Calculated properties

- Al2Ga2GeO8 (space group C2/m), neutral O self-interstitial, 39-atom cell: DFT (r2SCAN) largest shift of a host atom 0.577 Å
- ScKSTe (space group R3m), neutral Sc self-interstitial, 28-atom cell: DFT (PBE) largest shift of a host atom 0.335 Å
- GaHf2 (space group I4/mcm), neutral Ga self-interstitial, 24-atom cell: DFT (PBE) largest shift of a host atom 0.595 Å
- TaWMo2Se8 (space group P3m1), neutral Li interstitial, 36-atom cell: PBE+D3(BJ) largest shift of a host atom 0.167 Å